First-principles data

formula & space group & functional & result \\
\hline
monoclinic Sr$_2$Zn$_2$In$_2$Cd$_3$Ga & #5 & r2SCAN & mean density of states in a window of roughly ±0.2 eV centred on E$_F$ 0.407 states/eV per atom \\
tetragonal MgY$_2$ScN & #123 & HISS & mean density of states in a window of roughly ±0.2 eV centred on E$_F$ 0.368 states/eV per atom; Hill-averaged shear modulus G$_H$ 62.55 GPa; VRH Young's modulus 150.5 GPa; c$_{11}$ 148.8 GPa; c$_{12}$ 24.84 GPa; c$_{13}$ 66.03 GPa \\